C10H10Cl4OTi2 (P21/c) by r2SCAN+rVV10 → average partial charge on titanium by Bader partitioning 2.03 e, average partial charge on hydrogen by Bader partitioning 0.11 e, average partial charge on carbon by Bader partitioning -0.16 e, average partial charge on oxygen by Bader partitioning -1.09 e, average partial charge on chlorine by Bader partitioning -0.60 e
hexagonal ZrRh₆Ge₃P (No. 187) by r2SCAN meta-GGA → average partial charge on zirconium by Bader partitioning 1.77 e, average partial charge on rhodium by Bader partitioning -0.40 e, average partial charge on germanium by Bader partitioning 0.23 e, average partial charge on phosphorus by Bader partitioning -0.06 e